Computed values

We ran non-SCC DFTB (tight binding) on 2H-silicon carbide (hexagonal wurtzite as starting point) and found that its total energy with respect to the R3m structure is 11.54 meV per atom.